At the r2SCAN meta-GGA level, a free-standing 0.64 nm thick (100) film of cubic titanium(III) nitride (TiN) in Fm-3m (3 layers of atoms, upper face decorated with ordered nitrogen adatoms at an areal density of 5.6 nm⁻²) (remark: the adsorbed layer is unstable against desorbing as molecules) shows a N height above the topmost atom of the film of 1.01 angstrom and a shortest distance from adsorbed N to N of 1.40 Å.
At the r2SCAN meta-GGA level, a free-standing 1.18 nm thick (001) film of NbAs in I41md (8 atomic layers, unlike faces with the top one Nb-terminated, with 8.3 N atoms/nm² adsorbed in an ordered layer on the top face) shows a N height above the topmost atom of the film of 0.97 angstrom and a minimum distance between adsorbed N and its nearest Nb neighbor of 1.99 angstrom.
According to r2SCAN meta-GGA, a free-standing 1.05 nm thick (110) film of RuAl in Pm-3m (5 atomic layers, with 7.9 N atoms/nm² adsorbed in an ordered layer on the top face) (remark: magnetic here, unlike the bulk, perhaps spuriously) has a N height above the topmost atom of the film of 1.00 angstrom, a minimum distance between adsorbed N and its nearest Al neighbor of 1.90 angstrom and a minimum distance between adsorbed N and its nearest Ru neighbor of 1.91 angstrom.
At the r2SCAN meta-GGA level, a free-standing 0.68 nm thick (110) film of cubic iridium (Ir) in Fm-3m (5 layers of atoms, upper face decorated with ordered nitrogen adatoms at an areal density of 9.5 nm⁻²) (remark: the adsorbed layer is unstable against desorbing as molecules) shows a N height above the topmost atom of the film of 0.66 angstrom and a minimum distance between adsorbed N and its nearest Ir neighbor of 1.99 angstrom.
At the r2SCAN meta-GGA level, a free-standing 0.66 nm thick (111) film of cubic elemental rhodium (Rh) in Fm-3m (3 layers of atoms, upper face decorated with ordered nitrogen adatoms at an areal density of 8 nm⁻²) (remark: magnetic here, unlike the bulk, perhaps spuriously; the adsorbed layer is unstable against desorbing as molecules) shows a N height above the topmost atom of the film of 1.08 angstrom and a minimum distance between adsorbed N and its nearest Rh neighbor of 1.85 angstrom.
According to r2SCAN meta-GGA, a free-standing 1.1 nm thick (100) film of Mo in Im-3m (7 atomic layers, with 10.1 N atoms/nm² adsorbed in an ordered layer on the top face) (remark: magnetic here, unlike the bulk, perhaps spuriously) has a N height above the topmost atom of the film of 0.25 angstrom and a minimum distance between adsorbed N and its nearest Mo neighbor of 2.03 angstrom.
According to r2SCAN meta-GGA, a free-standing 1.89 nm thick (111) film of Al3Sc in Pm-3m (8 atomic layers, with 3.5 N atoms/nm² adsorbed in an ordered layer on the top face) has a N height above the topmost atom of the film of 0.62 angstrom, a minimum distance between adsorbed N and its nearest Al neighbor of 1.82 angstrom and a minimum distance between adsorbed N and its nearest Sc neighbor of 1.98 angstrom.
At the r2SCAN meta-GGA level, a free-standing 0.64 nm thick (001) film of TiSi2 in Fddd (with a the shortest axis and c the longest, 3 atomic layers, with 5.1 N atoms/nm² adsorbed in an ordered layer on the top face) shows a N height above the topmost atom of the film of 0.77 angstrom and a minimum distance between adsorbed N and its nearest Si neighbor of 1.74 angstrom.